With r2SCAN ΔSCF on r2SCAN+rVV10 geometries, we obtain for a surface Si atom (bonded to 3 Si, and to Al of the adsorbate; 0.2 Å below the adsorbate-free surface's top heavy atom) beside intact adsorbed AlEt3 on Si(100)-p(2×2) (clean, buckled dimers) (adsorbed at an areal density of 0.85/nm²) (remark: its lab check passed, but had no case like this; at best metastable, as a reacted form is lower) a Si 2p3/2 binding energy (referenced to the vacuum level of the adsorbate-free surface, calibrated to one measured line) of 103.85 eV, a silicon 2p3/2 core-electron binding energy shift (ΔCEBE) from the same level in the substrate of -0.40 eV, a ΔBE_initial(Si 2p3/2) vs. substrate peak of -0.46 eV and a final-state term of ΔEB(Si 2p3/2) relative to the substrate peak of 0.06 eV.

With r2SCAN ΔSCF on r2SCAN+rVV10 geometries, we obtain for a surface Si atom (bonded to 3 O, and to O of the adsorbate; 1.8 Å below the adsorbate-free surface's top heavy atom) beside the adsorbed product of the step OH* + CF3COOH → O2CCF3* + H2O on amorphous SiO2 with 4.1 OH per nm² (coverage 0.69 per nm²) (remark: its lab check passed, but had no case like this; one small patch, and a learned potential made the glass; the surface is metastable, as it has a lower form; the product may have lower forms) a Si 2p3/2 binding energy (referenced to the vacuum level of the adsorbate-free surface, calibrated to one measured line) of 109.32 eV, a silicon 2p3/2 core-electron binding energy shift (ΔCEBE) from the same level in the substrate of 0.46 eV, a ΔBE_initial(Si 2p3/2) vs. substrate peak of 0.38 eV and a final-state term of ΔEB(Si 2p3/2) relative to the substrate peak of 0.08 eV.

With HSE06 ΔSCF on r2SCAN+rVV10 geometries, we obtain for a surface Si atom (bonded to 3 Ge, and to O of the adsorbate; 0.5 Å below the adsorbate-free surface's top heavy atom) beside intact adsorbed hexafluoroacetylacetone (enol) on bare Si0.5Ge0.5(100) in the p(2×2) buckled-dimer reconstruction (adsorbed at an areal density of 0.82/nm²) (remark: its lab check passed, but had no case like this; one random arrangement of the alloy) a Si 2p3/2 binding energy (referenced to the vacuum level of the adsorbate-free surface, calibrated to one measured line) of 105.03 eV and a silicon 2p3/2 core-electron binding energy shift (ΔCEBE) from the same level in the substrate of 0.80 eV.

Calculations on a Si atom (in Cl2Si; bonded to 2 Cl, and to O and Ru of the surface) of reacted SiHCl3 (split into Cl2Si (on O and Ru), H (on Ru) and Cl (on Ru)) on Ru(0001)-p(2×2)-O (θ = 1/4, hcp sites) (adsorbed at an areal density of 0.99/nm²) with PBEsol ΔSCF on r2SCAN+rVV10 geometries (remark: its lab check passed, but had no case like this; other products may be lower) yield a Si 2p3/2 core-level binding energy (CLBE, Fermi-level reference, aligned to one measured peak) of 100.65 eV.

With r2SCAN ΔSCF on r2SCAN+rVV10 geometries, we obtain for a surface Si atom (bonded to 2 Co, and to 2 Cl and Ta of the adsorbate; 0.9 Å above the adsorbate-free surface's top heavy atom) beside reacted TaCl5 (split into Cl3Ta (on Co and Si), Cl (on Si) and Cl (on Co and Si)) on clean CoSi2(111) with the surface stacking sequence Si/Co/Si (adsorbed at an areal density of 0.91/nm²) (remark: its lab check passed, but had no case like this; other products may be lower) a Si 2p3/2 core-level binding energy (CLBE, Fermi-level reference, aligned to one measured peak) of 100.19 eV, a silicon 2p3/2 core-electron binding energy shift (ΔCEBE) from the same level in the substrate of 0.80 eV, a ΔBE_initial(Si 2p3/2) vs. substrate peak of 0.74 eV and a final-state term of ΔEB(Si 2p3/2) relative to the substrate peak of 0.06 eV.

Calculations on a surface Si atom (bonded to 4 Ni and Si, and to C of the adsorbate; 0.1 Å above the adsorbate-free surface's top heavy atom) beside reacted EtCOOH (split into C3H5O (on Ni and Si) and OH (on Si)) on clean (010)-oriented NiSi surface (Pnma convention, b shorter than a and c) (adsorbed at an areal density of 0.89/nm²) with RPBE ΔSCF on r2SCAN+rVV10 geometries (remark: its lab check passed, but had no case like this; the thin slab distorts; the surface is metastable, as it has a lower form; other products may be lower) yield a Si 2p3/2 core-level binding energy (CLBE, Fermi-level reference, aligned to one measured peak) of 99.10 eV and a silicon 2p3/2 core-electron binding energy shift (ΔCEBE) from the same level in the substrate of -0.57 eV.

Calculations on a surface Si atom (bonded to 4 Ti and 2 Si, and to Mg of the adsorbate; level with the adsorbate-free surface's top heavy atom; one of 2 alike) beside intact adsorbed MgCp2 on bare C54-TiSi2(001) (coverage 0.64 per nm²) with PBEsol ΔSCF on r2SCAN+rVV10 geometries (remark: its lab check passed, but had no case like this; the thin slab distorts; the surface is metastable, as it has a lower form; partly dissociated, with a bond stretched by over 18%) yield a Si 2p3/2 core-level binding energy (CLBE, Fermi-level reference, aligned to one measured peak) of 99.30 eV and a silicon 2p3/2 core-electron binding energy shift (ΔCEBE) from the same level in the substrate of 0.15 eV.

With r2SCAN ΔSCF on r2SCAN+rVV10 geometries, we obtain for a Si atom (bonded to 4 N) of gaseous tetrakis(isocyanato)silane (Si(NCO)4) (molecule in vacuo) an EB(Si 2p3/2) (E_vac = 0, calibrated to one experimental line) of 109.83 eV, a Si 2p3/2 core-level shift with respect to Si bound to 4 H atoms in gaseous SiH4 of 2.73 eV, an initial-state component of the Si 2p3/2 binding energy shift with respect to Si coordinated by 4 H atoms in gaseous SiH4 of 3.10 eV and a final-state contribution to the Si 2p3/2 core-level shift relative to Si bonded to 4 H in gas-phase SiH4 of -0.37 eV.

With HSE06 ΔSCF on r2SCAN+rVV10 geometries, we obtain for a Si atom (in C6H16NSi; bonded to 2 H and N, and to O of the surface) of reacted SiH3(NiPr2) (split into C6H16NSi (on Al and O) and H (on Al)) on clean (0001)-oriented α-Al2O3 surface (adsorbed at an areal density of 0.73/nm²) (remark: its lab check passed, but had no case like this; other products may be lower) a Si 2p3/2 binding energy (referenced to the vacuum level of the adsorbate-free surface, calibrated to one measured line) of 107.13 eV.

Calculations on a surface Si atom (bonded to 3 N, and to C of the adsorbate; 0.2 Å below the adsorbate-free surface's top heavy atom; one of 3 alike) beside reacted InMe3 (split into In (on N) and 3 × CH3 (on Si)) on bare (0001) β-Si3N4 (adsorbed at an areal density of 0.67/nm²) with PBEsol ΔSCF on r2SCAN+rVV10 geometries (remark: its lab check passed, but had no case like this; the surface is metastable, as it has a lower form; other products may be lower) yield a Si 2p3/2 binding energy (referenced to the vacuum level of the adsorbate-free surface, calibrated to one measured line) of 106.83 eV and a silicon 2p3/2 core-electron binding energy shift (ΔCEBE) from the same level in the substrate of 0.10 eV.

With RPBE ΔSCF on r2SCAN+rVV10 geometries, we obtain for a Si atom (bonded to H and 3 Cl) of intact adsorbed SiHCl3 on pristine molybdenum (110) substrate (adsorbed at an areal density of 0.89/nm²) (remark: its lab check passed, but had no case like this; at best metastable, as a reacted form is lower) a Si 2p3/2 core-level binding energy (CLBE, Fermi-level reference, aligned to one measured peak) of 102.81 eV.

Calculations on a Si atom (bonded to 3 H and N, and to 2 Cu of the surface) of intact adsorbed SiH3(NiPr2) on bare Cu(111) (coverage 1.14 per nm²) with r2SCAN ΔSCF on r2SCAN+rVV10 geometries (remark: its lab check passed, but had no case like this; at best metastable, as a reacted form is lower) yield a Si 2p3/2 core-level binding energy (CLBE, Fermi-level reference, aligned to one measured peak) of 100.46 eV.